With PET-OMat-S (machine-learned potential), we obtain for MnFe2Si3 in Cmmm an atomic volume of 13 Å^3/atom.
Calculations on cubic Nb6AlPb in Pm-3, no. 200 with r2SCAN+SOC yield an atomic volume of 18 Å^3/atom.
Calculations on rhombohedral BaCa3Rh6Cu2 in R3m, no. 160 (ε_[0001] = -2.4%, uniaxial) with PBEsol yield an atomic volume of 17 Å^3/atom.
Calculations on triclinic C18H12Br4 in P-1, no. 2 (at a pressure of 4 GPa) with BEEF-vdW yield an atomic volume of 11 Å^3/atom.